Calculated properties

Calculations on the aqueous-phase reaction between Cl2 and Si(OH)2(GeH3)2 forming SiCl(OH)2(GeH3) and GeH3Cl (undissociated solutes at 1 mol L⁻¹ in pure water, no explicit solvent molecules) with DLPNO-CCSD(T)/CBS//B3LYP-D4 plus ωB97M-V/SMD solvation (remark: checked against only a few measurements) yield a Gibbs energy of reaction at 25 °C of -359.1 kJ/mol.
Calculations on the polar Pca2₁ phase of HfO2 with 6.25 cat.% Ti (single-domain (111) epitaxial film at 0% in-plane biaxial strain, single Hf30Ti2O64 SQS, 1 ∥ long axis, 3 ∥ polarization defined relative to the fluorite phase) with LDA (remark: not checked against measurements) yield a piezoelectric constant d33,f of a clamped film (along its normal) of -0.94 pm/V.
With r2SCAN, we obtain for a Zn atom (bonded to 4 O; 3.23 Å from the defect) at an O vacancy holding one H (charge +1; as H on metal; the missing O was bonded to 1 In, 1 Ga and 1 Zn; nearest metals Ga at 1.8 Å, In at 2.1 Å, Zn at 2.4 Å, In at 3.2 Å and Zn at 3.3 Å) in amorphous indium gallium zinc oxide with an atomic ratio of In:Ga:Zn = 4:2:3 (remark: not checked against measurements; a learned potential made the glass; without the cell's charged background, about 0.2 eV higher per unit of positive charge; with the core hole its sign may differ) an initial-state Zn 1s binding-energy shift (relative to its element's mean in the defect-free film) of 0.24 eV and an initial-state Zn 1s binding-energy shift (relative to the same atom without the defect) of 0.07 eV.
Calculations on the aqueous equilibrium [Cu(C3H4N2)(OH)] + C3H3N2⁻ ⇌ [Cu(C3H3N2)2]⁻ + H2O (ligand, in any protonation state: pyrazole) with ωB97M-V/SMD//B3LYP-D4 with 12 explicit outer waters plus a DLPNO-CCSD(T) correction found without them (remark: the same calculation in ωB97M-V/SMD missed its lab check; the method's mean absolute error on like measurements is 2.3 log units) yield a log10 of the binding constant at 25 °C of 6.2.
Calculations on tetrakis(dimethylamido)hafnium adsorbed on a full inhibitor layer of butylphosphonic acid (bound by BuPO3H2 + OH* → PC4H10O3* + H2O; 3.4 per nm²), less one molecule per cell, on amorphous TiO2 with 4.1 OH per nm² (1.46 nm² cell, gas at 10 Pa) with transition-state theory on optB88-vdW//r2SCAN+rVV10 (remark: not checked against measurements; a better pose may have been missed; one patch of a glass that a learned potential made; the adsorbed precursor has a lower state, perhaps behind a barrier; the reference layer relaxed to a lower form; with estimated vibrations) yield a log10 of the equilibrium fractional coverage by the intact molecule, ignoring reactions (250 °C) of -9.8.
Calculations on a freestanding [100]-oriented nanowire, 1.06 nm in diameter, of silver (Ag) (space group Fm-3m) (21 atoms per unit cell) with r2SCAN (remark: this method missed its lab check on elements' work functions) yield a work function of 4.07 eV.
Calculations on HfMo2 (space group Fd-3m) with TASK (remark: not checked against measurements) yield a product ρλ of resistivity and mean free path (constant mean free path) of 12.2 ×10⁻¹⁶ Ω m².
With harmonic transition-state theory on rev-vdW-DF2, we obtain for the elementary step OBO* + * → BO* + O* on Mo(110) (remark: this method missed its lab check on barriers) a log10 of the forward rate constant in s⁻¹ (200 °C) of 7.1, a log10 of the forward rate constant in s⁻¹ (300 °C) of 8.1, a log10 of the forward rate constant in s⁻¹ (400 °C) of 8.8 and a log10 of the backward rate constant in s⁻¹ (300 °C, per site at unit coverages) of 3.1.
Calculations on Ir(cyclo-CCHCHCHCH)(C2H4)2* → Ir(C2H4)2* + cyclo-CCHCHCHCH* on Ir(211) with optB88-vdW//rev-vdW-DF2 (remark: the same calculation in rev-vdW-DF2 missed its lab check; the barrier may be too low, as DFT didn't follow the whole path) yield an activation barrier from the adsorbed reactant of 0.66 eV.
Calculations on W-doped InGaZnO4 (R3m, 25% of Zn sites substituted, 3.1×10²¹ cm⁻³) (crystalline, Ga and Zn in distinct layers, ordered neutral dopants, lattice constants fixed at pristine r2SCAN values, dopant site symmetry m, SOC neglected) with HSE06 on r2SCAN geometries (remark: not checked against measurements; another form is close in energy, and other methods may prefer it; the valence band edge is ill-defined) yield a shift on doping of the fourth-lowest level into which the valence band edge splits (majority spin) of -0.388 eV, a spectral weight of the fourth-lowest level into which the valence band edge splits (majority spin) of 10 %, a shift on doping of the fifth-lowest level into which the valence band edge splits (majority spin) of -0.337 eV and a spectral weight of the fifth-lowest level into which the valence band edge splits (majority spin) of 10 %.
Calculations on Ge substituting for Al in zinc-blende aluminum phosphide (space group F-43m) with r2SCAN with HSE06 band edges (remark: a further charge may be stable; this method missed its lab check) yield a highest stable charge of 1 e and a lowest stable charge of 0.00 e.
With ωB97X-D3(BJ), we obtain for gaseous Co(EtCp)H⁻ (triplet, anion of: (ethylcyclopentadienyl)hydridocobalt) a shortest Co-C distance (center to ligand) of 2.240 Å, a longest Co-C distance (center to ligand) of 2.259 Å, a Co-H distance (center to ligand) of 1.641 Å and a EtCp-Co-H angle of 178 degrees.